{"compound": "rocksalt PbSe", "space_group": "Fm-3m, cubic", "system": "tungsten at the lead position", "method": "DD-RSH-CAM", "remark": "a further charge may be stable; this method missed its lab check", "minimum stable charge q_min [e]": 0.00}
{"compound": "reaction Ni(dmap)2* → Ni(CH3N(CH3)CH2C(CH3)O)(dmap)* + H* on Ni/Si-terminated NiSi(111) precovered with 3.9 CH3 per nm²", "system": "1.54 nm² cell, dmap: 1-dimethylamino-2-propoxide", "method": "rev-vdW-DF2", "remark": "this method missed its lab check on clean surfaces' barriers; the barrier may be far too high, as the path may not begin at the reactant's lowest pose; the layer rearranges into a higher form than its reference, and a lower one may exist", "transition-state energy referenced to the vapour-phase reactant [eV]": 0.67}